Relaxed structures from a DFT study of the aqueous cleavage of the In-O bond of In(OH)2(H2O)-OIn(OH)2(H2O) (a cluster model of In2O3) by water (helped by NH3); 3 further explicit waters, hydrolysis

They can include metastable forms and fragments. Learned potentials proposed many of the starting structures.

The products' complex (19 H, 2 In, 1 N and 11 O atoms, singlet), relaxed in B3LYP-D4 in a continuum of water:
33
pbc="F F F"
O -0.262 1.839 0.454
In 1.057 0.672 1.798
O 2.419 1.914 2.744
O -0.551 0.541 3.193
O 1.132 -1.426 1.673
In -0.273 -0.991 -1.933
O -1.696 0.061 -0.742
O 1.813 -1.181 -1.658
O 2.467 0.644 0.024
O 1.272 2.469 -1.679
N -2.427 -0.79 1.764
O -1.185 -2.442 -3.109
O 0.125 0.683 -3.207
O -0.399 -2.458 -0.127
H 0.262 2.235 -0.291
H 2.07 2.157 3.615
H -0.852 1.427 3.448
H -2.348 0.497 -1.311
H -0.889 1.179 -0.014
H 2.004 -2.047 -1.268
H 2.239 -0.13 -0.613
H 2.295 1.435 -0.534
H 1.383 3.315 -2.136
H 0.834 1.827 -2.334
H -3.389 -0.556 2.024
H -2.243 -0.518 0.761
H -2.289 -1.799 1.873
H 0.843 -1.786 2.525
H -1.159 -2.164 -4.037
H -0.71 1.048 -3.534
H -0.016 -3.319 -0.358
H 0.207 -2.076 0.606
H -1.736 -0.261 2.387

The reactants' complex (19 H, 2 In, 1 N and 11 O atoms, singlet), relaxed in B3LYP-D4 in a continuum of water:
33
pbc="F F F"
O 1.383 0.214 -3.177
In 0.84 -1.484 -1.998
O 2.086 -2.934 -2.81
O 0.293 -3.108 -0.458
O 1.293 -0.338 -0.25
In -0.284 0.265 1.172
O -0.427 -1.819 1.609
O -2.017 0 -0.319
O -1.232 -1.34 -2.367
O 1.473 0.414 2.718
N -0.169 2.227 -2.219
O -0.047 1.338 4.723
O 0.095 2.239 0.477
O -1.64 0.918 2.698
H 1.233 0.036 -4.117
H 2.613 -2.527 -3.515
H 1.06 -3.648 -0.214
H -1.325 -2.043 1.891
H -0.016 -2.631 0.41
H -2.369 0.849 -0.628
H -1.747 -0.524 -1.159
H -1.645 -2.214 -2.312
H 1.071 0.769 3.559
H 2.142 1.063 2.449
H 0.439 1.45 -2.629
H -0.077 2.258 -1.154
H 0.109 3.128 -2.618
H 1.783 0.454 -0.515
H -0.205 0.685 5.421
H -0.513 2.859 0.906
H -2.291 0.221 2.871
H -0.762 1.17 4.024
H -1.147 2.052 -2.467
